DFT results

Formula  Space group  Method  Result
CsAgYCl6  C2  r2SCAN+rVV10  m*_DOS (electrons) 13 m_0; electron effective density of states (Nc) at 300 K 1.1e+21 per cm³; energy distance to the next-lowest conduction band with the same spin orientation 4.14 eV; mh* 8.6 m_0; effective hole mass for density of states calculations 6.9 m_0; 300 K effective density of valence-band states NV 4.5e+20 per cm³
CaTiIrO6  P-31c  r²SCAN  Vzz(Ca) -1.20 ×10²¹ V/m²; asymmetry parameter η of the Ca EFG tensor 0.12; size of the Ca NMR quadrupolar coupling CQ 1.18 MHz; maximum calcium nuclear quadrupole resonance (NQR) frequency 0.253 MHz; Vzz(Ti) 1.28 ×10²¹ V/m²; asymmetry parameter η of the Ti EFG tensor 0.05
CsK2P2  C2/m  r2SCAN+rVV10  smallest phosphorus–phosphorus separation d_min 2.16 Å; smallest potassium–potassium separation d_min 3.27 Å; minimum cesium–potassium bond distance d_min 3.51 Å
Mg4Nb2O9  P-3c1  r²SCAN  energy spacing of the two uppermost valence bands 0.00 eV
Ti3Cu4Ga2  C2/m  r²SCAN  N(EF) 0.50 per eV per atom
LaY3In4  Pmma  r²SCAN  La atomic magnetic moment μ(La) 0.12 Bohr magnetons
BiAuOSe  P21  HSE06  computed smallest valence-to-conduction band separation at the same k-point 1.85 eV; bandgap calculated with spin–orbit coupling (SOC) 1.58 eV; computed Eg^dir (with SOC) 1.60 eV
Ac2GeI2  R-3m  r2SCAN+rVV10  energy spacing of the two uppermost valence bands 0.00 eV
Zr6RuSi2  P-62m  r²SCAN  average Bader volume of Zr 16.9 Å3; average Bader volume of Ru 25.5 Å3; average Bader volume of Si 25.3 Å3
Rb2HgTcCl6  C2/m  r2SCAN+rVV10  number of electrons in occupied 3p states per Cl atom 5.5; occupied Cl 3p band center relative to the valence band maximum -2.40 eV
La2Sn  Pnma  r²SCAN  number of electrons in occupied 5d states per La atom 2.2; normalized first moment of the occupied La 5d projected density of states about EF -1.36 eV; number of electrons in occupied 4f states per La atom 0.1; normalized first moment of the occupied La 4f projected density of states about EF -1.00 eV; number of electrons in occupied 5s states per Sn atom 1.3; normalized first moment of the occupied Sn 5s projected density of states about EF -7.01 eV
Th2CoB10  Pbam  r²SCAN  mean interband ε″ (800–2500 nm) 23
Sr3Ni2Sn4  C2/m  r²SCAN  shear elastic modulus 26.2 GPa; elastic modulus 67.0 GPa; Poisson ratio 0.28; ρ 5.96 g/cc; bulk modulus 49.0 GPa; universal anisotropy 0.61
KBaAs  P63/mmc  r2SCAN+rVV10 shifted to the HSE06 gap  computed energy difference ΔE (absorption onset minus band gap) 0.31 eV; optical absorption edge at 10 μm⁻¹ (direct transitions only) 2.11 eV; absorption coefficient at 589 nm from direct transitions 10 per μm; ideal solar cell efficiency for a 0.5 μm thick absorber with direct absorption only 23.6 %
KLa5C2Cl10  P21/c  r2SCAN+rVV10  E_f -2.36 eV atom⁻¹
YRuCu  Cmcm  r²SCAN  average Bader volume of Y 15.3 Å3; average Bader volume of Ru 21.4 Å3; average Bader volume of Cu 16.1 Å3
PdAuZn2  P4/mmm  r²SCAN  shear elastic modulus 22.7 GPa; elastic modulus 64.8 GPa; Poisson ratio 0.43; ρ 12.2 g/cc; bulk modulus 147 GPa; universal anisotropy 39
Fr2AmF6  P-3m1  HSE06  computed energy band gap 3.44 eV
SrRh3Si2  Imma  r²SCAN  N(EF) 0.34 per eV per atom
Nb4GaC2Sb  P-6m2  r²SCAN  mean interband ε″ (800–2500 nm) 39
ordered Zr0.5Ti0.5Cu  P4/mmm  r²SCAN  Vzz(Zr) -3.57 ×10²¹ V/m²; asymmetry parameter η of the Zr EFG tensor 0.00; size of the Zr NMR quadrupolar coupling CQ 15.2 MHz; maximum zirconium nuclear quadrupole resonance (NQR) frequency 4.56 MHz; Vzz(Ti) 1.68 ×10²¹ V/m²; asymmetry parameter η of the Ti EFG tensor 0.00
YRu2Ge3  Cmcm  r²SCAN  imaginary part of the interband dielectric function at 3 eV 15; imaginary part of the interband dielectric function at 5 eV 11
Sc6BiP4  Cmcm  r²SCAN  N(EF) 0.35 per eV per atom
AlTe  C2/m  r2SCAN+rVV10 shifted to the HSE06 gap  zero-frequency electronic refractive index 2.61; optical permittivity ε_opt 6.82; 589 nm refractive index 2.88; zero-frequency electronic birefringence Δn(0) 0.122; birefringence Δn at 589 nm 0.209; optical absorption edge at 1 μm⁻¹ (direct transitions only) 2.31 eV